First-principles data

As-substituted GaN (P63mc, N-site dopant fraction 6.25%, dopant concentration 2.7×10²¹ cm⁻³), periodic dopants in the neutral charge state, lattice vectors of the r2SCAN-relaxed undoped host, spin-orbit effects omitted by r2SCAN (remark: not checked against measurements; the valence band edge is ill-defined) -> computed mean energy of the second-lowest impurity band in the gap above the valence band edge 0.66 eV, computed E_min − E_VBM of the second-lowest impurity band in the gap -0.03 eV, computed highest energy of the second in-gap impurity band from the bottom above the top of the valence band 1.18 eV, electron occupancy of the next-to-lowest impurity band in the gap 100 %, As site projection of the second-lowest in-gap defect band 30 %, As neighbor projection of the second-lowest in-gap impurity band 25 %
I-substituted In2O3 (Ia-3, 1.04% of O atoms replaced, dopant density 4.8×10²⁰ cm⁻³), periodic dopants in the neutral charge state, lattice vectors of the r2SCAN-relaxed undoped host, spin-orbit effects omitted by TASK on r2SCAN geometries (remark: not checked against measurements) -> computed mean energy of the second-lowest impurity band in the gap above the valence band edge 0.53 eV, computed E_min − E_VBM of the second-lowest impurity band in the gap 0.52 eV, computed highest energy of the second in-gap impurity band from the bottom above the top of the valence band 0.54 eV, electron occupancy of the next-to-lowest impurity band in the gap 100 %, I site projection of the second-lowest in-gap defect band 22 %, I neighbor projection of the second-lowest in-gap impurity band 3 %
Bi-substituted GaN (P63mc, N-site dopant fraction 6.25%, dopant concentration 2.7×10²¹ cm⁻³), periodic dopants in the neutral charge state, lattice vectors of the r2SCAN-relaxed undoped host, spin-orbit effects omitted by TASK on r2SCAN geometries (remark: not checked against measurements) -> computed mean energy of the second-lowest impurity band in the gap above the valence band edge 1.44 eV, computed E_min − E_VBM of the second-lowest impurity band in the gap 1.08 eV, computed highest energy of the second in-gap impurity band from the bottom above the top of the valence band 2.86 eV, electron occupancy of the next-to-lowest impurity band in the gap 100 %, Bi site projection of the second-lowest in-gap defect band 36 %, Bi neighbor projection of the second-lowest in-gap impurity band 22 %